Simulation summary

According to ωB97X-D3(BJ), the gas-phase protolysis InCl2I + HI → InClI2 + HCl has a In-Cl distance (reacting bond in the first reactant) of 2.29 Å, a In-Cl Mayer bond order (reacting bond in the first reactant) of 1.04, a Hirshfeld charge on the In in the first reactant of 0.58 e, a H-I distance (reacting bond in the second reactant) of 1.61 Å and a H-I Mayer bond order (reacting bond in the second reactant) of 0.99. According to ωB97X-D3(BJ), gaseous InCl2(hmds)⁻ (doublet, anion of: (bis(trimethylsilyl)amido)dichloroindium) has a In-Cl distance (center to ligand) of 2.452 Å, a In-N distance of 2.125 Å, a Cl-In-Cl angle of 104 degrees, a smallest Cl-In-N angle of 104 degrees and a largest Cl-In-N angle of 110 degrees.